Simulation summary

compound  space group  system  theory  remark  bulk modulus K [GPa]  measured
Cr4TlGa  P4/nmm  -  PET-OMat-S (machine-learned potential)  doubtful: it relaxed to a cell whose proportions differ from the given one's by over 8%  49  -
SnTeS4  P2/m, no. 10  -  rev-vdW-DF2  -  32  -
Sr2SnTe3  P-3m1  on the lattice of Ca2SnTe3  HSE06  -  55  -
IrSbS  P2_1/c, no. 14  -  PET-MAD-S 1.6 (machine-learned potential)  -  129  -
LuGaO3  Imma, no. 74  -  SevenNet-0+D3(BJ) (machine-learned potential)  -  180  -
MgTiIrAl  F-43m, no. 216  -  r2SCAN  -  162  -
LiZrPdIn  P4/nmm, no. 129  -  PBEsol  -  88  -
RuW3Ni2Cu2Al8  Fmmm  -  HSE06  -  166  -
Co6Mn5Fe  C2/m, no. 12  -  MEAM (force field)  -  179  -
Ca6In2O  Fm-3m, no. 225  -  SevenNet-0 (machine-learned potential)  -  32  -
HfRh  P4/mmm, no. 123  lattice parameters set to TiRh values  PET-OMat-S (machine-learned potential)  -  329  -
FeRuO4  Imm2  -  CHGNet 0.3.0 (machine-learned potential)  -  125  -
ZnAl4As4Te  R3m, no. 160  lattice parameters set to ZnAl4As4Se values  r2SCAN  -  84  -
Na2TiN2  P-3m1, no. 164  lattice parameters set to Cu2TiN2 values  r2SCAN  doubtful: the result may have an error that comes from the set-up or the analysis  107  -
Cs2TeO2F4  I4/mmm, no. 139  -  SevenNet-l3i5 (machine-learned potential)  doubtful: the cell's symmetry or starting geometry may have kept it from a lower structure  14  -
Ti3Ag3Ir2  R-3m, no. 166  -  SevenNet-l3i5 (machine-learned potential)  -  177  -
hafnium(IV) sulfide  Pca2_1, no. 29  -  r2SCAN  -  104  HfS2 (P-3m1): bulk modulus = 31.9 GPa
VPtSe2Te2  P-3m1, no. 164  -  r2SCAN+rVV10  -  44  -
Ta4Re3  I4/mmm, no. 139  -  PET-OMat-S (machine-learned potential)  -  263  -
HfTa2Fe3  P4/mmm, no. 123  -  PBEsol  -  216  -
ordered NaSi0.75Ge0.25  Pmm2, no. 25  -  PET-OMAD-S (machine-learned potential)  -  29  -
Cd2Sn2STe3  Pmmm, no. 47  -  PET-OMAD-S (machine-learned potential)  -  50  -
Ag3Mn3VTe8  R-3m, no. 166  -  r2SCAN  -  49  -
indium monobismuthide  Fm-3m, no. 225  -  PBEsol  -  51  -
V5Pt  C2/m, no. 12  -  PBEsol  -  225  -
Ag3In2  P-3m1, no. 164  -  PBEsol  -  81  -
A15 Nb3Pt  -  -  r2SCAN  -  217  -
Mn2Fe5Pt  Imm2, no. 44  -  MACE-MPA-0 (machine-learned potential)  not the ground state  126  -
CaPb2Te3  Immm, no. 71  lattice parameters set to CaSn2Te3 values  r2SCAN  -  51  -
Na5InF8  C2/m, no. 12  -  PET-MAD-S 1.6 (machine-learned potential)  -  41  -
TaTiN  P4/nmm, no. 129  -  PET-OMat-S (machine-learned potential)  -  201  -
MgBe3S3Se  Pmm2, no. 25  -  PBEsol  -  81  -